Simulation summary

Compound; Space group; System; Theory; Remark; Result
In3La3NiPt2; P-62m, no. 189; -; PET-OMat-S (machine-learned potential); without LO-TO splitting; top zone-centre optical mode 167 1/cm
Mg4Au3Ga; P4/mmm; neutral Au-on-Ga antisite, 32-atom cell; rMS-RPBEl; -; mean density of states in a window of roughly ±0.4 eV centred on EF 0.269 states/eV per atom
BaAgSF; P4/nmm; (100) surface, 16.8 Å film; HSE; -; EA 2.14 eV
Ge2Pt3SiTi3; Imm2, no. 44; -; HSE; -; "calculated lowest direct band-gap energy E_dir 1.802 eV; hole effective mass (harmonic mean over directions) 0.609 m₀"
HI2Sc; Cmcm, no. 63; -; r²SCAN+D3(BJ); -; hole effective mass (harmonic mean over directions) 1.146 m₀
Sc3Sb2Te; C2/m; Sn substituting for Sb, 1 in 10; GGA-PBEsol; -; mean density of states in a window of roughly ±0.4 eV centred on EF 0.363 states/eV per atom
C5Ge2Si7; Imm2, no. 44; Ge-site P, 1 in 4; r²SCAN; -; mean density of states in a window of roughly ±0.4 eV centred on EF 0.091 states/eV per atom
BeTe2Zn; Pna2_1, no. 33; -; HSE12; doubtful; electron band mass 0.35 m₀
ILiO3; P3, no. 143; neutral missing Li atom, 30-atom cell, from the pure elements; r²SCAN; -; energy of formation 5.49 eV
Mg2Pd9W; P4/mmm, no. 123; -; WC; -; mean density of states in a window of roughly ±0.4 eV centred on EF 0.681 states/eV per atom
EuSn2Zn2; P4/nmm, no. 129; -; HISS; -; calculated E_gap 0.00 eV
Ag2Ca3F8; P2/m, no. 10; -; HSE; -; calculated E_gap 4.40 eV
Al3Co4Ta (100) surface; I4/mmm, no. 139; 6.1 Å film; HSE; -; magnetic moment per atom 0.52 Bohr magnetons per atom
antiperovskite CNi3Zn; -; Zn-site Al, 1 in 8; GGA-PBEsol; -; substitutional energy -0.89 eV
Ca2Ir2Ni; Immm; (100) surface, 10.8 Å film; DFT-LDA; -; work function Φ 3.62 eV
Ge2SrZn2; P4/nmm, no. 129; -; HSE; -; mean density of states in a window of roughly ±0.2 eV centred on EF 0.185 states/eV per atom
Bi2Sb2SeTe5; P2/m, no. 10; -; vdW-DF-C09; -; formation energy from the elements -0.21 eV atom⁻¹
Pb5S2SeTe2; Imm2, no. 44; -; mTASK; -; calculated E_gap 1.41 eV
InNiSb; F-43m, no. 216; -; HSE; doubtful; mean density of states in a window of roughly ±0.4 eV centred on EF 0.256 states/eV per atom
CuMoO4-III; -; O-site Cl (next to 1 Cu and 2 Mo), 12.5% Cl; SOGGA; not the ground state; "net spin magnetisation per cell 1 μB; max. atomic spin moment ms 0.428 μB"
TiCuGa; P-62m; -; r²SCAN; -; "density ρ 6.959 g/cm^3; ⟨dNN⟩ 2.492 angstrom; a 6.307 angstrom; cell length c 3.764 angstrom; average distance d_avg from Ti to the 15 nearest atoms 2.926 angstrom"
AlAs3In3P; Pm, no. 6; neutral Al self-interstitial, 32-atom cell, from the pure elements; PBEsol+D3(BJ); doubtful: it includes the strain energy of another functional's geometry; energy of formation 2.74 eV
Sr2MgRhO6; I4/m; (100) surface, 11.0 Å film; MACE-MPA-0 (machine-learned potential); not the ground state; surface energy per unit area 1.01 J/m2
MoS12Sr2W3; C2, no. 5; -; PET-OMAD-S (machine-learned potential); -; "maximum zone-centre phonon frequency ω_max of the modelled cell 425.1 1/cm; ΔH_mix relative to SrW2S6 (C2/m) and SrMo2S6 (C2/m) -0.829 meV per atom"
Co5FeZn2 (100) surface; I4/mmm, no. 139; 5.9 Å film; GGA-PBEsol; -; "mean density of states in a window of roughly ±0.2 eV centred on EF 1.013 states/eV per atom; spin polarisation near the Fermi level -67.18 %; max. atomic spin moment ms 2.766 μB"
Al4AuPt3Y2; P-4m2, no. 115; neutral Au self-interstitial, 30-atom cell; HISS; -; mean density of states in a window of roughly ±0.4 eV centred on EF 0.385 states/eV per atom
Mn4Ti5W (110) surface; P4/mmm, no. 123; 6.3 Å film; GGA-PBEsol; -; "⟨dNN⟩ 2.520 angstrom; slab thickness between the outermost nuclei 4.336 angstrom; minimum nearest-neighbour distance 2.447 angstrom"
CoNi3Pt2; P3m1, no. 156; -; EAM (force field); -; wavenumber of the lowest-lying optical phonon at the Brillouin zone centre (negative if imaginary) 43.35 1/cm
ordered In0.25Ga0.75S; R3m, no. 160; neutral missing S atom (site 1 of 4), 32-atom cell, from the pure elements; rVV10; -; energy of formation 3.10 eV
Ba2O6ScTa; P4/mmm, no. 123; neutral missing Ba atom, 30-atom cell, from the pure elements; GGA-PBEsol; doubtful; energy of formation 8.53 eV
Cu2Sc2Sn (101) surface; P4/mbm, no. 127; 9.3 Å film; GGA-PBEsol; -; mean density of states in a window of roughly ±0.2 eV centred on EF 0.804 states/eV per atom
ZrNbN; P4/nmm; (100) surface, 4.9 Å film; GGA-PBEsol; doubtful; mean density of states in a window of roughly ±0.2 eV centred on EF 0.664 states/eV per atom